DFT results

r2SCAN+rVV10 predicts that SnZnS₃ (Cmc2₁, #36) has a V/N of 21.6 A^3/atom.
HSE06 hybrid DFT predicts that LiInW2O8 (C2/c) has a computed min. direct gap of 4.73 eV.
learned potential, on a structure that it relaxed and DFT didn't predicts that the (110) surface of NiPtGa2 (Fm-3m) has a MLIP adsorption energy E_ads of C at the MLIP-relaxed geometry of 3.40 eV, an adsorption energy E_ads of CH₃ (structure optimized and energy computed with a machine-learning interatomic potential) of 0.93 eV and a ΔE_C* − ΔE_CH₃* (ML potential, structure optimized with the same potential) of 2.47 eV.
VASP (PBEsol with hybrid band edges) gives magnesium-doped GaAs containing 35 mol% GaP, with a dopant concentration of 10^18.9 cm⁻³, after growth in 10^−1 bar of hydrogen at 1000 °C and anion share 0.75 followed by annealing at 475 °C a log10 of the free hole concentration p in cm⁻³ of 18.85, an acceptor binding energy of 0.0269 eV and a thermodynamic supersaturation of -0.0520 eV.